hexagonal La2O3 (P-3m1), Sr on La's site next to Y on La's site, charge 0, spin 1/2, about C1 symmetry, nucleus: La with 7 O at 2.36 to 2.73 Å, 2.66 Å from the atom with the most spin / HSE06 hybrid DFT (remark: a lower, rearranged state exists; the isotropic part lacks core polarization) / ¹³⁹La A-tensor principal component (smallest in magnitude): -13.5 MHz / intermediate-magnitude principal value of the ¹³⁹La hyperfine tensor: -14.8 MHz / lanthanum-139 principal hyperfine constant A_zz (largest in magnitude): -17.3 MHz